Simulation summary

Al-doped ferroelectric ZrO<sub>2</sub> (Pca21, 12.5% cation substitution, 3.12% of O sites vacant for charge compensation) with dopants filling adjacent (001) cation planes one after another, tetragonal-phase-mediated homogeneous ferroelectric switching, Zr<sub>28</sub>Al<sub>4</sub>O<sub>62</sub> supercell, zero external stress
functional: HSE06 on r2SCAN+rVV10 geometries
remark: not checked against measurements; the polar phase is strongly distorted; the reversed state isn't stable
energy barrier to the tetragonal phase: 8.7 meV per formula unit